(101)-oriented α-cristobalite SiO2 with a single-silanol surface concentration of 4.9 × 10¹⁴ cm⁻², Cl atom (in ClHO2V; bonded to V) of the adsorbed product of the step O-VOCl2* + H2O → O-VOCl(OH)* + HCl (earlier: VOCl3 binds at O-H and loses Cl as HCl), θ = 0.61 nm⁻² by PBEsol ΔSCF on r2SCAN+rVV10 geometries (remark: its lab check passed, but had no case like this; the product may have lower forms) => BE(Cl 2p3/2) relative to E_vac of the surface prior to adsorption (single-line experimental calibration) 205.08 eV
(OH + H)/Ge(100)-(2×1) (one pair per dimer, all OH on one side of the row), Cl atom (in Cl3Hf; bonded to Hf; one of 3 alike) of reacted HfCl4 (split into Cl3HHfO (with OH from the slab, on O) and Cl (on Ge)), θ = 0.78 nm⁻² by PBEsol ΔSCF on r2SCAN+rVV10 geometries (remark: its lab check passed, but had no case like this; other products may be lower) => BE(Cl 2p3/2) relative to E_vac of the surface prior to adsorption (single-line experimental calibration) 203.68 eV
adsorbate-free Ta (110) facet, Cl atom (in ClSi; bonded to Si) of reacted SiCl4 (split into ClSi (on Ta) and 3 × Cl (on Ta)), θ = 0.81 nm⁻² by PBEsol ΔSCF on r2SCAN+rVV10 geometries (remark: its lab check passed, but had no case like this; other products may be lower) => Cl 2p3/2 core-level binding energy relative to EF (calibrated against one experimental peak) 198.91 eV
hydroxylated α-Al2O3(0001) termination with 15.3 μ-OH/nm², Cl atom (in Cl3Ga; bonded to Ga; accepting an H bond from O; one of 6 alike) of reacted Ga2Cl6 (split into 2 × Cl3Ga (on O)), θ = 0.73 nm⁻² by HSE06 ΔSCF on r2SCAN+rVV10 geometries (remark: its lab check passed, but had no case like this; other products may be lower) => BE(Cl 2p3/2) relative to E_vac of the surface prior to adsorption (single-line experimental calibration) 203.19 eV